r2SCAN predicts that Be₂SnGeP₄ (space group #82) has an electron effective mass m* of 0.41 m_e.
r²SCAN+rVV10 predicts that C₁₁H₁₂ClO₄P (space group #2) has an elastic modulus c45 of 1.2 GPa, an elastic modulus c46 of -0.7 GPa and an elastic modulus c56 of -0.8 GPa.
r²SCAN+U gives LiNiAsO₄ (space group #74) an energy separation to the next valence band of the same spin of 0.09 eV.
r2SCAN gives Hf₃O₃N₂ (space group #8) a G-modulus of 83.6 GPa, an elastic modulus of 220 GPa, a Poisson's ratio σ of 0.32, a mass per unit volume of 9.12 g/cm3, a bulk modulus B of 198 GPa and an A^U of 0.91.
r2SCAN predicts that Sc₄AuSnN (scandium gold tin nitride) (space group #63) has an interband ε_2 at 3 eV of 11 and an interband ε_2 at 5 eV of 7.8.
r2SCAN predicts that PtIrO₄ (platinum iridium oxide) (space group #109) has a cell volume per atom of 10.8 Å³/atom.
r²SCAN+rVV10 predicts that CsEuAt3 (space group Cmcm) has an EFG V_zz (Cs) of 2.05 ×10²¹ V/m², a η_Q(Cs) of 0.07, an unsigned quadrupole coupling constant (QCC) of Cs of 0.170 MHz, a maximum cesium nuclear quadrupole resonance (NQR) frequency of 0.036 MHz, an EFG V_zz (Eu) of 1.74 ×10²¹ V/m² and a η_Q(Eu) of 0.30.
r2SCAN predicts that NbNi6Ge (space group P-6m2) has a L* value of 83, an a* (CIELAB colour) of 1, a color parameter b* of 1 and a chroma C* of 1.